DFT results

We ran DD-RSH-CAM on Sc on Si's site in α-quartz SiO2 (P3221) (remark: this charge state isn't settled) and found that its d_NN(Sc–O) at q = +3 is 1.84 Å, its magnitude of the Sc displacement from its lattice site for defect charge +3 is 2.01 Å, its d_NN(Sc–O) at q = +2 is 1.86 Å, its magnitude of the Sc displacement from its lattice site for defect charge +2 is 1.88 Å, its d_NN(Sc–O) at q = +1 is 1.85 Å and its magnitude of the Sc displacement from its lattice site for defect charge +1 is 1.54 Å.
When a Sc dopant on a Si site in sinoite (disilicon dinitride oxide) is calculated with DD-RSH-CAM, the d_NN(Sc–O) at q = +1 is 1.83 Å, the magnitude of the Sc displacement from its lattice site for defect charge +1 is 0.40 Å, the d_NN(Sc–O) at q = 0 is 1.86 Å, the magnitude of the Sc displacement from its lattice site for defect charge 0 is 0.42 Å, the d_NN(Sc–O) at q = -1 is 1.88 Å and the magnitude of the Sc displacement from its lattice site for defect charge -1 is 0.22 Å.
We ran DFT-r2SCAN on a Sc dopant on a Ta site in B-tantalum pentoxide and found that its d_NN(Sc–O) at q = 0 is 1.96 Å, its magnitude of the Sc displacement from its lattice site for defect charge 0 is 0.23 Å, its d_NN(Sc–O) at q = -1 is 2.01 Å and its magnitude of the Sc displacement from its lattice site for defect charge -1 is 0.15 Å.
We ran DD-RSH-CAM on a Sc dopant on a Ti site in anatase (titanium dioxide) and found that its d_NN(Sc–O) at q = +3 is 1.93 Å, its magnitude of the Sc displacement from its lattice site for defect charge +3 is 0.18 Å, its d_NN(Sc–O) at q = +2 is 1.93 Å, its magnitude of the Sc displacement from its lattice site for defect charge +2 is 0.30 Å, its d_NN(Sc–O) at q = 0 is 2.03 Å and its magnitude of the Sc displacement from its lattice site for defect charge 0 is 0.01 Å.